Computed values

* trigonal Y3AsTe2 (P-3m1, #164), substitutional scandium impurity at the yttrium site (next to 3 As and 3 Te), 1-in-12 replacement: PBEsol substitution energy E_sub 0.52 eV
* orthorhombic MgScCrS4 (Imma, #74), substitutional titanium impurity at the scandium site, 1-in-4 replacement: r2SCAN+rVV10 substitution energy E_sub 1.61 eV
* W3B2 (P4/mbm), P substituting for B, 1 in 12: r2SCAN+SOC (remark: doubtful: it includes the strain energy of another functional's geometry) substitution energy E_sub 1.66 eV
* rhombohedral KNbO3 (R3m, #160), substitutional lead impurity at the potassium site, 1-in-7 replacement: r2SCAN substitution energy E_sub 2.41 eV